Simulation summary

crystal & space group & system & method & remark & result \\
\hline
LiPdH & #123 & - & GGA-PBEsol & - & E$_f$ -0.42 eV atom⁻¹ \\
LiZrCl$_4$ & #10 & - & HSE06+D3 & - & calculated band gap E$_g$ 1.41 eV \\
BeF2 & P41212 & - & r²SCAN+rVV10 & without LO-TO splitting & ω$_{max}$(Γ) 902 1/cm \\
Hg$_2$GeS$_4$ & #111 & temperature: 300 & r²SCAN & - & proportion of heat-carrying phonon scattering due to four-phonon interactions in an r2SCAN BTE calculation at 300 K 27 %; r2SCAN BTE mean free path Λ$_{50}$ at 50% thermal conductivity accumulation at 300 K 21.0 nm \\